First-principles data

transition-state theory on RPBE//r2SCAN+rVV10 predicts that the reaction O-H* + O-Ge(OH)3* → (O)2Ge(OH)2* + H2O (condensation; following O-H* + GeCl4 → O-GeCl3* + HCl and then O-GeCl3* + H2O → O-GeCl2(OH)* + HCl and then O-GeCl2(OH)* + H2O → O-GeCl(OH)2* + HCl and then O-GeCl(OH)2* + H2O → O-Ge(OH)3* + HCl; the grafted Ge is bonded to one O of the surface) on a-SiO$_{2}$ (4.1 OH/nm²) (1.45 nm² surface cell) (remark: not checked against measurements; one patch of a glass that a learned potential made) has a log10 of the rate constant of crossing the barrier in s⁻¹ (100 °C) of 6.3, a log10 of the rate constant of crossing the barrier in s⁻¹ (200 °C) of 7.4, a log10 of the rate constant of crossing the barrier in s⁻¹ (300 °C) of 8.2 and a log10 of the rate constant of crossing the barrier in s⁻¹ (400 °C) of 8.7.